Compound	Symmetry	Method	Density [g/cm³]	States at Fermi level [per eV per atom]
YCH	C2/m	DFT (r2SCAN)	4.33	0.22